antimony sulphoiodide (SbSI) [Pnma], +2% biaxial strain in the (001) plane, other dimensions held | PBE+D3(BJ) | m$_{e}$*: 0.33 m_0
LaLuAl2O6 [P4/mmm], at 3 GPa | DFT (PBEsol) | m$_{e}$*: 0.49 m_0
ordered YSc$_{0.5}$In$_{0.5}$N$_{2}$ [P2/m], -2.4% biaxial strain in the (001) plane, other dimensions held | DFT (PBEsol) | m$_{e}$*: 0.24 m_0
FeAsS [P21/c], -1.5% biaxial strain in the (100) plane | r2SCAN meta-GGA (remark: doubtful) | m$_{e}$*: 2.43 m_0